At the TASK level, V_Ge near the interface of SiO2 on strain-relaxed Si0.25Ge0.75(001) (z = 6.1 Å into Si0.25Ge0.75, with z = 0 at interface 2, site surrounded by 3 Ge and 1 Si nearest neighbours) (remark: one site in one model; one charge is only metastable; the same calculation in HSE06 missed its lab check) shows a thermodynamic charge-state transition energy (-3/-4) from the valence band top of Si0.25Ge0.75 of 1.12 eV.